At the r²SCAN+rVV10 level, Ag2BaS3SiTe in No. 1 shows a distance to the convex hull of 85 meV atom⁻¹, a cohesive energy per atom of 4.07 eV per atom, a ρ_calc of 5.07 g cm⁻³ and an energy of formation including the spin-orbit interaction of -0.932 eV per atom.